DFT results

an intermediate of the gas-phase ligand exchange MoOCl3 + Al(C2H5)3 → MoO(C2H5)Cl2 + Al(C2H5)2Cl, doublet, with both the old and the new bonds, off the path; ωB97X-D3(BJ); Al–Cl separation for the bond created by the reaction 2.24 Å; Al-Cl Mayer bond order (bond formed by the reaction) 0.65
amorphous InGaO_x (In/Ga = 1/1), O atom (bonded to 1 In and 2 Ga; 3.38 Å from the defect) at an O vacancy with one H 2.1 Å away (charge -1; as H on metal; the missing O was bonded to 3 Ga; the metals nearest to the vacant site are Ga at 1.7 Å, In at 1.7 Å, Ga at 2.7 Å, Ga at 3.3 Å and Ga at 3.4 Å); r²SCAN (remark: not checked against measurements; a learned potential made the glass; metals trap two of the electrons, and in HSE06 such forms are almost never as stable as charge +1; includes a lasting rearrangement of the glass; without the cell's charged background, about 0.2 eV higher per unit of positive charge; with the core hole its sign may differ); initial-state contribution to the O 1s binding energy shift from the average over O atoms in the defect-free film 0.25 eV; initial-state O 1s core-level binding energy shift relative to the same atom in the defect-free structure -0.23 eV